Computed values

gaseous GaMe(CF3), name: methyl(trifluoromethyl)gallium
functional: binary-encounter-Bethe (BEB) theory on Hartree-Fock orbitals with an ωB97M-V threshold
remark: not checked against measurements
total electron-impact ionization cross section at 70 eV: 9.56 Å²
total electron-impact ionization cross section at 100 eV: 9.89 Å²
total electron-impact ionization cross section at 200 eV: 8.70 Å²
total electron-impact ionization cross section at 500 eV: 5.68 Å²
total electron-impact ionization cross section at 1000 eV: 3.63 Å²

gaseous SiClBrI2, name: bromochlorodiiodosilane
functional: binary-encounter-Bethe (BEB) theory on Hartree-Fock orbitals with an ωB97M-V threshold
remark: not checked against measurements
total electron-impact ionization cross section at 70 eV: 19.0 Å²
total electron-impact ionization cross section at 100 eV: 17.6 Å²
total electron-impact ionization cross section at 200 eV: 13.0 Å²
total electron-impact ionization cross section at 500 eV: 7.23 Å²
total electron-impact ionization cross section at 1000 eV: 4.28 Å²

gaseous SiCl2(thf), name: dichloro(tetrahydrofuran)silicon
functional: binary-encounter-Bethe (BEB) theory on Hartree-Fock orbitals with an ωB97M-V threshold
remark: not checked against measurements
total electron-impact ionization cross section at 70 eV: 20.3 Å²
total electron-impact ionization cross section at 100 eV: 19.6 Å²
total electron-impact ionization cross section at 200 eV: 15.5 Å²
total electron-impact ionization cross section at 500 eV: 9.00 Å²
total electron-impact ionization cross section at 1000 eV: 5.44 Å²

gaseous BiBr2, name: bismuth dibromide
functional: binary-encounter-Bethe (BEB) theory on Hartree-Fock orbitals with an ωB97M-V threshold
remark: not checked against measurements
total electron-impact ionization cross section at 70 eV: 12.6 Å²
total electron-impact ionization cross section at 100 eV: 11.6 Å²
total electron-impact ionization cross section at 200 eV: 8.45 Å²
total electron-impact ionization cross section at 500 eV: 4.64 Å²
total electron-impact ionization cross section at 1000 eV: 2.74 Å²

gaseous SeH(SH), name: hydrido(sulfanyl)selenium
functional: binary-encounter-Bethe (BEB) theory on Hartree-Fock orbitals with an ωB97M-V threshold
remark: not checked against measurements
total electron-impact ionization cross section at 70 eV: 8.57 Å²
total electron-impact ionization cross section at 100 eV: 7.94 Å²
total electron-impact ionization cross section at 200 eV: 5.86 Å²
total electron-impact ionization cross section at 500 eV: 3.25 Å²
total electron-impact ionization cross section at 1000 eV: 1.92 Å²

gaseous AlMe3(py), name: trimethyl(pyridine)aluminium
functional: binary-encounter-Bethe (BEB) theory on Hartree-Fock orbitals with an ωB97M-V threshold
remark: not checked against measurements
total electron-impact ionization cross section at 70 eV: 24.0 Å²
total electron-impact ionization cross section at 100 eV: 23.2 Å²
total electron-impact ionization cross section at 200 eV: 18.2 Å²
total electron-impact ionization cross section at 500 eV: 10.6 Å²
total electron-impact ionization cross section at 1000 eV: 6.40 Å²

gaseous Se(vinyl)2, name: divinylselenium
functional: binary-encounter-Bethe (BEB) theory on Hartree-Fock orbitals with an ωB97M-V threshold
remark: not checked against measurements
total electron-impact ionization cross section at 70 eV: 13.7 Å²
total electron-impact ionization cross section at 100 eV: 13.0 Å²
total electron-impact ionization cross section at 200 eV: 10.0 Å²
total electron-impact ionization cross section at 500 eV: 5.76 Å²
total electron-impact ionization cross section at 1000 eV: 3.46 Å²

gaseous RhH(CO)3, name: tricarbonylhydridorhodium
functional: binary-encounter-Bethe (BEB) theory on Hartree-Fock orbitals with an ωB97M-V threshold
remark: not checked against measurements; Hartree-Fock's electronic state may differ from DFT's
total electron-impact ionization cross section at 70 eV: 12.9 Å²
total electron-impact ionization cross section at 100 eV: 13.1 Å²
total electron-impact ionization cross section at 200 eV: 11.2 Å²
total electron-impact ionization cross section at 500 eV: 7.03 Å²
total electron-impact ionization cross section at 1000 eV: 4.38 Å²

gaseous Ta(OEt)5, name: pentaethoxotantalum
functional: binary-encounter-Bethe (BEB) theory on Hartree-Fock orbitals with an ωB97M-V threshold
remark: not checked against measurements; Hartree-Fock's electronic state may differ from DFT's
total electron-impact ionization cross section at 70 eV: 37.2 Å²
total electron-impact ionization cross section at 100 eV: 37.2 Å²
total electron-impact ionization cross section at 200 eV: 30.6 Å²
total electron-impact ionization cross section at 500 eV: 18.4 Å²
total electron-impact ionization cross section at 1000 eV: 11.3 Å²

gaseous SiHFI2, name: fluorodiiodosilane
functional: binary-encounter-Bethe (BEB) theory on Hartree-Fock orbitals with an ωB97M-V threshold
remark: not checked against measurements
total electron-impact ionization cross section at 70 eV: 13.5 Å²
total electron-impact ionization cross section at 100 eV: 12.6 Å²
total electron-impact ionization cross section at 200 eV: 9.48 Å²
total electron-impact ionization cross section at 500 eV: 5.37 Å²
total electron-impact ionization cross section at 1000 eV: 3.21 Å²

gaseous GeCl2(thf), name: dichloro(tetrahydrofuran)germanium
functional: binary-encounter-Bethe (BEB) theory on Hartree-Fock orbitals with an ωB97M-V threshold
remark: not checked against measurements
total electron-impact ionization cross section at 70 eV: 20.4 Å²
total electron-impact ionization cross section at 100 eV: 19.8 Å²
total electron-impact ionization cross section at 200 eV: 15.6 Å²
total electron-impact ionization cross section at 500 eV: 9.09 Å²
total electron-impact ionization cross section at 1000 eV: 5.49 Å²

gaseous SnBrI2, name: bromodiiodotin
functional: binary-encounter-Bethe (BEB) theory on Hartree-Fock orbitals with an ωB97M-V threshold
remark: not checked against measurements
total electron-impact ionization cross section at 70 eV: 17.5 Å²
total electron-impact ionization cross section at 100 eV: 16.0 Å²
total electron-impact ionization cross section at 200 eV: 11.5 Å²
total electron-impact ionization cross section at 500 eV: 6.29 Å²
total electron-impact ionization cross section at 1000 eV: 3.70 Å²